{"compound": "Fr2AgMoCl6", "space_group": "Fm-3m", "method": "r2SCAN+U+rVV10", "TCW [K]": -15}